With HSE06, we obtain for rhombohedral AsBeCs<sub>4</sub>P (R3m) a lattice constant a of 6.167 Å, a lattice constant c of 26.97 Å, a density of 3.625 g/cm³ and a mean distance to the nearest neighbour of 2.948 Å.